Simulation summary

crystal, system, method, remark, "reactive chemisorption energy, gas-phase reference (negative = exothermic) [eV]"
Ti(NEtMe)4 adsorbed on α-cristobalite SiO2(101) with 4.9 single silanols per nm², "coverage 0.61 per nm², reacted: TiC12H33N4 (with H from the surface, on O)", RPBE-D3//r²SCAN+rVV10, the same calculation in r2SCAN+rVV10 missed its lab check; other products may be lower, -1.81
"acetylacetone (enol) adsorbed on Si(110), with one H on each top Si atom", "coverage 0.80 per nm², reacted: C5H9O2 (with H from the surface, on Si), 1 C-H bond opened and 1 C-H bond formed", ωB97M-V//r²SCAN+rVV10, not checked against measurements; other products may be lower, -1.30
H2S adsorbed on the clean α-Al2O3(1-102) surface, "coverage 0.82 per nm², reacted: split into SH (on Al) and H (on O), 1 S-H bond opened", HSE06-D3//r²SCAN+rVV10, not checked against measurements; other products may be lower, -1.49
"SiCl4 adsorption complex on hydroxylated m-ZrO2(-111) (2.3 terminal OH/nm², 2.3 bridging OH/nm², 2.3 H2O/nm²)", "coverage 0.75 per nm², reacted: split into SiCl3 (on O) and Cl (on Zr), 1 Si-Cl bond opened", r²SCAN+rVV10, not checked against measurements; other products may be lower, -2.37
O2 on 4H-polytype SiC(0001) whose top Si atoms each carry one H, "coverage 1.02 per nm², reacted: split into 2 × OH (with H from the surface, on Si), 1 O-O bond opened", HSE06-D3//r²SCAN+rVV10, not checked against measurements; other products may be lower, -7.00
"B2H6 precursor or reactant on an unpassivated cubic TaN (100) surface, distorted", "coverage 0.65 per nm², reacted: 1 of its B on 1 N and 1 Ta, 2 of its H on 1 Ta, 1 of its B on 1 Ta, rearranged, and in the adsorbate 1 B-H bond opened", RPBE, "the same calculation in r2SCAN+rVV10 missed its lab check; the thin slab distorts; the surface is metastable, as it has a lower form; other products may be lower", -0.93
WF6 on clean Si0.5Ge0.5(100)-p(2×2) with buckled dimers, "coverage 0.82 per nm², reacted: split into WF5 (on Ge and Si) and F (on Si), 1 W-F bond opened", HSE06-D3//r²SCAN+rVV10, the same calculation in r2SCAN+rVV10 missed its lab check; one random arrangement of the alloy; other products may be lower, -2.19
"EtSH adsorbed on hydroxylated wurtzite ZnO(10-10), with 3.0 terminal OH, 3.0 bridging OH and 3.0 H2O per nm²", "coverage 0.75 per nm², reacted: split into C2H5S (on Zn) and OH2 (with OH from the surface, unbound), 1 S-H bond opened", r²SCAN+rVV10, not checked against measurements; other products may be lower, -0.94
CH2 on the bare rhodium (111) surface, "coverage 1.01 per nm², reacted: split into CH (on Rh) and H (on Rh), 1 C-H bond opened", vdW-DF2, the same calculation in r2SCAN+rVV10 missed its lab check; other products may be lower, -3.96
acetic acid adsorbed on bare β-Ga2O3(010), "coverage 0.73 per nm², reacted: split into C2H3O2 (on Ga) and H (on O), 1 O-H bond opened", RPBE-D3//r²SCAN+rVV10, "the surface is metastable, as it has a lower form; other products may be lower", -2.64
SiCl4 on amorphous InGaZnO4 with 6.9 OH/nm², "coverage 0.86 per nm², reacted: split into SiCl3 (on O) and Cl (on Ga), 1 Si-Cl bond opened", RPBE-D3//r²SCAN+rVV10, "not checked against measurements; one small patch, and a learned potential made the glass; the surface is metastable, as it has a lower form; other products may be lower", -1.85
XeF2 adsorbed on W(110)-(2×1)-O with 0.5 ML O in threefold hollows, "coverage 0.88 per nm², reacted: split into Xe (unbound) and 2 × F (on W), 2 Xe-F bonds opened", rev-vdW-DF2, not checked against measurements, -6.16
"C2H2 on H-covered Ru(0001) (θ_H = 1 ML, fcc hollows)", "coverage 0.99 per nm², reacted: C2H3 (with H from the surface, on Ru)", r²SCAN+rVV10, not checked against measurements; other products may be lower, -1.98
TaCl5 adsorbed on bare RuAl(110), "coverage 1.00 per nm², reacted: split into TaCl4 (on Al and Ru) and Cl (on Al and Ru), 1 Ta-Cl bond opened", r²SCAN+rVV10, this method missed its lab check; other products may be lower, -4.18
"NH2(ads) on TiN(111) with NH termination, one NH on every next nitrogen lattice site", "coverage 1.08 per nm², reacted: NH3 (with H from the surface, unbound)", rev-vdW-DF2, not checked against measurements; an idealized termination; other products may be lower, -2.35
"SiH3(NEt2) adsorbed on hydroxylated anatase TiO2(001), with 4.7 terminal OH per nm²", "coverage 0.78 per nm², reacted: SiC4H14N (with H from the surface, unbound)", ωB97M-V//r²SCAN+rVV10, not checked against measurements; the real surface's reconstruction is left out; other products may be lower, -0.99